Formula	Space group	Case	Functional	Remark	Result
K3TaSe2Po2	Fmm2	W substituting for Ta, 1 in 4	DD-RSH-CAM	doubtful	theoretical widest gap near the Fermi level 1.777 eV
Zn₄Cd₃O₇	Cm	Cd_Zn× defect (site 1 of 4), supercell size: 28 atoms	r²SCAN+rVV10	-	theoretical widest gap near the Fermi level 0.365 eV; theoretical gap between filled and empty levels 0.365 eV
NaNCO	R3m	-	DFT (PBEsol)	-	theoretical widest gap near the Fermi level 4.418 eV; theoretical gap between filled and empty levels 4.418 eV
ordered Mg₀.₅Zn₀.₅S	Pna2₁	I_S defect (site 2 of 2), 1 in every 16 substituted	hybrid DFT (HSE06)	-	theoretical widest gap near the Fermi level 3.789 eV; theoretical gap between filled and empty levels 0.000 eV